First-principles data

According to GGA-PBEsol, Al5NiRu4(101) surface in P4/mmm, tetragonal (11.7 Å film) has a γ_surf of 2.87 J m-2.
According to r²SCAN, InMo4GeC2(11-20) surface in P-6m2, hexagonal (4.7 Å film) has a γ_surf of 2.06 J m-2.